According to hybrid DFT (HSE06), interstitial Ag in corundum (Al₂O₃) (lowest-energy configuration for each charge state) (remark: the supercell may bias an open shell's anisotropy; not checked against measurements) has a dE_f/dε_∥ ((001) biaxial strain, tension positive, charge state +2, EF = E_VBM) of -175 meV/%, a strain derivative of the defect formation energy for uniaxial stress along [100] (tensile strain positive), charge state +2, EF at the VBM, minimum over defect orientations of -88 meV/% and a formation energy change per unit tensile strain under [100] uniaxial stress, highest value over orientations, q = +2, EF at the valence band maximum of -48 meV/%.
At the r2SCAN with a full core hole level, an O atom (of a hydroxyl; neighbours In at 2.13 Å (which has 6 O), In at 2.13 Å (5 O); H at 0.972 Å; 0.97 Å from the defect) at interstitial H (charge +1; as a hydroxyl; nearest metals In at 2.6 Å, In at 2.7 Å, Zn at 2.8 Å, Zn at 3.0 Å and In at 3.1 Å) in amorphous InGaZnO4 of low density (5.53 g/cm³) (remark: such values missed their lab check; a learned potential made the glass) shows a shift in the O K-edge absorption threshold with respect to the same atom without the defect of 2.27 eV and an E_centroid(with defect) − E_centroid(without defect) for the same atom's O K-edge absorption of 0.94 eV.
At the DFT (r2SCAN) level, an In atom (bonded to 6 O; 2.05 Å from the defect) at an O vacancy (charge +2; the missing O was bonded to 3 In; nearest metals In at 2.1 Å, In at 2.2 Å, In at 2.4 Å, In at 2.8 Å and In at 3.3 Å) in amorphous In2O3 (remark: such values missed their lab check, which had only other elements; a learned potential made the glass) shows a ¹¹⁵In quadrupolar coupling constant C_Q of -169 MHz and a quadrupolar asymmetry parameter ηQ of 0.43.
According to PBE0-D3(BJ)/SMD//B3LYP-D4, H₂SO₅ oxidation of the Si–H bond of the Si model cluster Si(SiH₃)(OH)₂–H in water (single-step oxidation, alternative to the lowest path found, 3 added explicit waters, 1 M preassembled etchant) (remark: this method missed its lab check) has an activation free energy at 25 °C (largest rise from the reactants or any earlier minimum) of 94.3 kJ mol⁻¹.
According to DFT (r2SCAN), an ordered alloy with Ir on 1 of 16 Mo sites in Mo [Im-3m] (neutral Mo15Ir cell of symmetry Pm-3m, in tension along [100], other stresses relaxed) has a tensile Cauchy stress σ at a strain of 12.5% of 25.3 GPa, a tensile Cauchy stress σ at a strain of 13.8% of 24.5 GPa and a tensile Cauchy stress σ at a strain of 15% of 23.3 GPa.
At the RPBE level, isolated Au(ads) at step B (triangular microfacet) of Pd(111) (remark: the same calculation in r2SCAN+rVV10 missed its lab check on metal adatoms; the slab's magnetism may be an artefact) shows an E_ads at the step foot (vs. free atom, negative = bound) of -2.665 eV.
According to DFT (r2SCAN), interstitial He in trigonal tantalum nitride Ta₂N [P3̄1m] (helium pressure of 1 bar, provided no compound is formed) (remark: not checked against measurements) has a log₁₀ ceq (dissolved He atoms per host atom, T = 100 °C) of -71.1, a log₁₀ ceq (dissolved He atoms per host atom, T = 400 °C) of -42.2 and a log₁₀ ceq (dissolved He atoms per host atom, T = 800 °C) of -28.8.
At the r2SCAN+rVV10 level, a Si atom (in H2ISi; bonded to 2 H and I, and to O of the surface) of reacted SiH2I2 (split into H2ISi (on O and Ti) and I (on Ti)) on clean anatase TiO₂(101) (adsorbed at an areal density of 0.86/nm²) (remark: other products may be lower) shows a shortest Si–H bond length of 1.47 Å, a max. Si-H bond distance of 1.49 Å, a Si–I bond length of 2.48 Å, a silicon–oxygen bond distance to the surface of 1.63 Å and a height above the topmost non-hydrogen atom of the adsorbate-free surface of 1.5 Å.
At the HSE06 ΔSCF on r2SCAN+rVV10 geometries level, a surface Zr atom (bonded to 6 O, and to N of the adsorbate; 1.3 Å below the adsorbate-free surface's top heavy atom) beside intact adsorbed NMe3 on bare, unpassivated (1̄11) surface of the monoclinic polymorph of ZrO₂ (adsorbed at an areal density of 0.75/nm²) (remark: its lab check passed, but had no case like this; less sure for a transition metal in a compound) shows a binding energy offset of the zirconium 3d5/2 photoemission peak from the substrate's own peak of 0.00 eV.
According to DD-PBE0 on HSE06 geometries, the complex formed by Si replacing Hf and Si replacing Hf in orthorhombic hafnium oxide HfO₂ [Pca2₁] (charge +1, spin 1/2, about C1 symmetry, nucleus: Hf with 7 O at 2.04 to 2.32 Å, 2.32 Å from the atom with the most spin) (remark: a lower, rearranged state exists; the electron may be partly the host's own) has an atomic spin population (Voronoi partitioning) of -0.006 electrons.
According to r2SCAN ΔSCF on r2SCAN+rVV10 geometries, an F atom (bonded to 4 La of the surface) of reacted MoF6 (split into F5MoO (with O from the slab, on La) and F (on La)) on bare hexagonal La2O3(0001) (coverage 0.83 per nm²) (remark: not checked against measurements; other products may be lower; a little less sure, as it converged slowly) has a F 1s XPS chemical shift referenced to the F atom bonded to Mo in the free MoF₆ molecule of -3.95 eV and a final-state term of ΔBE(F 1s) vs. gas-phase MoF₆ (reference F bonded to Mo) of -1.20 eV.
According to DFT (r2SCAN), Zr-substituted anatase TiO₂ (I41/amd) ([Zr] = 4.6×10²⁰ cm⁻³, 1.56% of Ti sites) (host at its undoped r2SCAN lattice constants, with an ordered array of neutral impurities) (remark: not checked against measurements) has an average linear lattice strain if the cell were allowed to relax of 0.133 %, a lattice strain parallel to c on releasing the cell constraint of 0.227 %, a lattice strain ε⊥c for an unconstrained cell of 0.086 %, a fractional lattice constant change divided by dopant number density of 2.91 Å3 and a calculated lattice-strain contribution to the doping-induced band gap change of 0.001 eV.